(0001) face of beta-Si3N4 carrying 6.0 NH2 sites and 6.0 NH sites per nm², band of the wag of NH2 bonded to two Si (one mode per cell) at the reacting site before the step N-MoF5* + NH3 → N-MoF4(NH2)* + HF (earlier: MoF6 binds at N-H and loses F as HF; one surface proton had also moved), supercell cross-section 1.5 nm² by r²SCAN+rVV10 (remark: not checked against measurements) -> infrared intensity I⊥ (per cell, field perpendicular to the surface plane) 15 km/mol